compound & case & theory & remark & result \\
\hline
an isolated pair of neutral Si and Sb atoms & lowest electronic state found, head-on collision, by centre-of-mass energy & scalar-relativistic Hartree-Fock & not checked against measurements & distance of closest approach at 1000 eV 0.555 Å \\
an isolated pair of neutral I and Os atoms & lowest electronic state found, head-on collision, by centre-of-mass energy & scalar-relativistic MP2 & not checked against measurements & distance of closest approach at 300 eV 1.018 Å; distance of closest approach at 1000 eV 0.761 Å; distance of closest approach at 3000 eV 0.561 Å \\
an isolated pair of neutral Pd and Au atoms & lowest electronic state found, head-on collision, by centre-of-mass energy & scalar-relativistic ωB97M-V & not checked against measurements & distance of closest approach at 1000 eV 0.745 Å; distance of closest approach at 3000 eV 0.548 Å \\
two-atom system of uncharged P and Se in free space & lowest state found, head-on (180° c.m. scattering), c.m. energies & scalar-relativistic MP2 & not checked against measurements & distance of closest approach at 1000 eV 0.506 Å \\
two-atom system of uncharged Zn and Pb in free space & lowest state found, head-on (180° c.m. scattering), c.m. energies & scalar-relativistic CCSD(T) & not checked against measurements; lacks spin-orbit coupling, which matters here & distance of closest approach at 1 eV 2.104 Å; distance of closest approach at 3 eV 1.930 Å; distance of closest approach at 10 eV 1.680 Å; distance of closest approach at 30 eV 1.431 Å; distance of closest approach at 100 eV 1.160 Å \\
two-atom system of uncharged He and Cl in free space & lowest state found, head-on (180° c.m. scattering), c.m. energies & scalar-relativistic LDA & not checked against measurements & distance of closest approach at 1 eV 1.601 Å; distance of closest approach at 3 eV 1.342 Å; distance of closest approach at 10 eV 1.026 Å; distance of closest approach at 30 eV 0.753 Å; distance of closest approach at 100 eV 0.529 Å; distance of closest approach at 300 eV 0.3483 Å \\
two-atom system of uncharged Ar and Ta in free space & lowest state found, head-on (180° c.m. scattering), c.m. energies & scalar-relativistic MP2 & not checked against measurements; lacks spin-orbit coupling, which matters here & distance of closest approach at 1 eV 2.257 Å; distance of closest approach at 3 eV 1.967 Å; distance of closest approach at 10 eV 1.666 Å; distance of closest approach at 30 eV 1.383 Å; distance of closest approach at 100 eV 1.080 Å \\
two-atom system of uncharged Nb and Lu in free space & lowest state found, head-on (180° c.m. scattering), c.m. energies & scalar-relativistic ωB97M-V & not checked against measurements & distance of closest approach at 1 eV 1.921 Å; distance of closest approach at 3 eV 1.808 Å; distance of closest approach at 10 eV 1.619 Å; distance of closest approach at 30 eV 1.412 Å; distance of closest approach at 100 eV 1.156 Å; distance of closest approach at 300 eV 0.930 Å \\